1. C (space group Fd-3m), vacancy of C next to a vacancy of C, net spin 0 μB at charge +2 and 1 μB at charge +1: HISS (remark: such values missed their lab check) Franck–Condon shift dFC in charge state +2, from the geometry of charge state +1 0.13 eV, SHR in charge state +2, from the geometry of charge state +1 1.7, 1D effective phonon energy ħΩ, charge +2, +2/+1 CCD 76 meV, Franck–Condon shift dFC in charge state +1, from the geometry of charge state +2 0.13 eV, SHR in charge state +1, from the geometry of charge state +2 1.7, 1D effective phonon energy ħΩ, charge +1, +2/+1 CCD 79 meV
2. wurtzite GaN (space group P63mc), Ca on Ga's site next to P on N's site, net spin 1 μB at charge +2 and 0 μB at charge +1, in a metastable form at charge +2: r2SCAN (remark: it has rearranged away from the named sites; one charge is never the lowest (negative U); one charge would lose its carrier to a band; from an extrapolated curve; such values missed their lab check) Franck–Condon shift dFC in charge state +2, from the geometry of charge state +1 0.41 eV, SHR in charge state +2, from the geometry of charge state +1 13
3. beta-Ga2O3, Cd incorporated on the Ga sublattice (Cd_{Ga}), 6-fold O-coordinated Ga site, mean distance 2.00 Å, total magnetic moment 2 μB for q = +1 and 1 μB for q = 0: r2SCAN (remark: from an extrapolated curve; such values missed their lab check) Franck–Condon shift dFC in charge state +1, from the geometry of charge state 0 0.46 eV, SHR in charge state +1, from the geometry of charge state 0 8.8
4. monoclinic HfO2 (space group P21/c, #14), Lu–Lu complex (Lu_{Hf}–Lu_{Hf}), N↑ − N↓ equivalent to 1 μB at q = -1 and 0 μB at q = -2, higher-lying local minimum at q = -2: HISS (remark: one charge is never the lowest (negative U); the pair isn't bound at some charges; such values missed their lab check) Franck–Condon shift dFC in charge state -1, from the geometry of charge state -2 1.32 eV, SHR in charge state -1, from the geometry of charge state -2 43, 1D effective phonon energy ħΩ, charge -1, -1/-2 CCD 26 meV, Franck–Condon shift dFC in charge state -2, from the geometry of charge state -1 1.42 eV, SHR in charge state -2, from the geometry of charge state -1 44, 1D effective phonon energy ħΩ, charge -2, -1/-2 CCD 28 meV